First-principles data

amorphous InZnO_x (In/Zn = 1/2), Zn atom (bonded to 4 O; 2.50 Å from the defect) at interstitial H (charge -1; as a hydroxyl; nearest metals Zn at 2.4 Å, Zn at 2.5 Å, Zn at 2.5 Å, Zn at 2.5 Å and In at 3.1 Å) | LAK on r2SCAN geometries (remark: such values missed their lab check; a learned potential made the glass; it may ionize in a larger cell; metals trap two of the electrons, and in HSE06 such forms are almost never as stable as charge +1; includes a lasting rearrangement of the glass) | quadrupole coupling C_Q of ⁶⁷Zn 21.2 MHz